Within DFT-PBEsol, Fe₃B₂ (space group #127) (at 1.5 GPa) is found to have a net spin moment of 1.0 μ_B/atom.

Within r2SCAN+SOC, Pd₂NiIn (space group #123) (on the lattice of Pd2AuIn) is found to have a net spin moment of 0.2 μ_B/atom.

CuCl₂ (space group #14) was studied in rVV10, where its net spin moment equals 0.3 μ_B/atom.

Hf₂ZrCrN₄ (space group #47) was studied in DFT-r2SCAN, where its net spin moment equals 0.4 μ_B/atom.

RbReO₃Cl (space group #11) was studied in revTPSS, where its net spin moment equals 0.1 μ_B/atom.

Within DFT-PBEsol, LaCoPtSi₂ (space group #129) (spins alternating (100) planes) (remark: doubtful) is found to have a net spin moment of 0.0 μ_B/atom.

scheelite GdNbO₄ was studied in v2-sregTM, where its net spin moment equals 1.2 μ_B/atom.

TaMoCo5Ni (space group P4/mmm) was studied in DFT (LDA), where its net spin moment equals 0.0 μ_B/atom.

Within DFT-HSE06, ErCoC (space group P42/mmc) (+1.6% uniaxial strain along [100], other dimensions held) is found to have a net spin moment of 1.6 μ_B/atom.

Within OFR2, Hf₂VS₆ (space group #148) (at 2 GPa) is found to have a net spin moment of 0.1 μ_B/atom.

Within TPSS, WC-type VC is found to have a net spin moment of 0.3 μ_B/atom.

Within DFT (LDA), La₂Ni₁₇ (space group #166) is found to have a net spin moment of 0.3 μ_B/atom.

PtIrNi (space group #156) was studied in DFT-PBEsol, where its net spin moment equals 0.2 μ_B/atom.

Within DFT-r2SCAN, TbPtC₂ (space group #38) (+1% uniaxial strain along [100]) (remark: doubtful: the cells may be in different spin or electronic states, so their differences needn't come from the stated change) is found to have a net spin moment of 1.5 μ_B/atom.

Within DFT-PBEsol, Y₂Mn₂CSi₂ (space group #12) (spins ferromagnetic) is found to have a net spin moment of 0.1 μ_B/atom.

Within PBEsol+SOC, Fe2PtMnNi4 (space group P4/mmm) is found to have a net spin moment of 1.4 μ_B/atom.

Within M06-SX, CuCrO₄ (space group #63) (+1.6% uniaxial strain along [100]) is found to have a net spin moment of 0.2 μ_B/atom.

Within DFT-r2SCAN, NaCrHfTe4 (space group Cm) is found to have a net spin moment of 0.4 μ_B/atom.

CrRh₂Pb (space group #139) was studied in TM, where its net spin moment equals 0.0 μ_B/atom.

Within v2-sregTM, RbCrVCl₆ (space group #149) is found to have a net spin moment of 0.7 μ_B/atom.

HgVF₆ (space group #148) was studied in DFT-PBEsol, where its net spin moment equals 0.1 μ_B/atom.

Zn₂SbNi₃O₈ (space group #166) was studied in DFT-PBEsol (remark: not the ground state), where its net spin moment equals 0.4 μ_B/atom.

monoclinic wolframite-type CuWO4 (space group P2/c) was studied in DFT (LDA) (remark: not the ground state), where its net spin moment equals 0.0 μ_B/atom.

Mn3Si (space group Fm-3m) (-0.5% uniaxial strain along [111]) was studied in DFT (LDA), where its net spin moment equals 0.4 μ_B/atom.